Formula	Space group	Theory	Remark	n-type pinning energy below the conduction band minimum [eV]
Sb2Te3 (diantimony tritelluride)	C2/m	r²SCAN+rVV10 with HSE06 band edges	-	0.14
Ba3(BO3)P	P63/mmc	r²SCAN with HSE06 band edges	-	-0.08
orthorhombic carnegieite NaAlSiO4	-	r²SCAN with HSE06 band edges	only lower bounds	0.40
C13H8AgF3N2O3S2	P-1	r²SCAN+rVV10 with HSE06 band edges	only lower bounds	1.39